[a mean-field microkinetic model on optB88-vdW//rev-vdW-DF2 (worse than guessing on published processes)] thermal ALD Rh on Rh(211), pulse sequence [RhCl(CO)2]2 → O2 → H2, doses: 10 Pa for 2 s then 100 Pa for 10 s then 100 Pa for 10 s, with 5 s purges (remark: this model missed its lab check; every site acts as a step edge in the model; the model has no sink for the precursor's carbon, so any that stays limits growth; unlimited, CVD-like growth from an endless supply of gas): net growth per cycle (GPC) of Rh at 300 °C = 78 atoms/nm², net growth per cycle (GPC) of Rh at 400 °C = 2100 atoms/nm²